First-principles data

rev-vdW-DF2//r2SCAN+rVV10 gives the reaction N-H* + HfCp2Cl2 → N-Hf(C5H5)Cl2* + CpH (HfCp2Cl2 = dichlorobis(cyclopentadienyl)hafnium) on amorphous Si₃N₄ with 4.3×10¹⁴ cm⁻² NH₂ and 4.3×10¹⁴ cm⁻² NH (A = 1.16 nm² per cell) (remark: r2SCAN+rVV10 missed its lab check on barriers; a higher saddle may lie on the way; its edge-sharing tetrahedra may be unusually reactive; one patch of a glass that a learned potential made; the adsorbed and transition states count from slightly different forms of the surface; the slab has a lower form) an E_TS − E_IS, with the adsorbed state as initial state (IS) of 1.70 eV.
r2SCAN+rVV10 gives the reaction N-H* + Hf(NEtMe)4 → N-Hf(NEtMe)3* + HNEtMe (Hf(NEtMe)4 = tetrakis(ethylmethylamido)hafnium) on AlN(0001) with 3/4 ML NH₂ and 1/4 ML NH₃ on the top-layer Al atoms (A = 1.00 nm² per cell) (remark: this method missed its lab check on barriers; crowded by its periodic images; the polar slab has an unscreened field) an E_TS − E_IS, with the adsorbed state as initial state (IS) of 0.96 eV and a ΔE‡ relative to the separated reactants of -0.04 eV.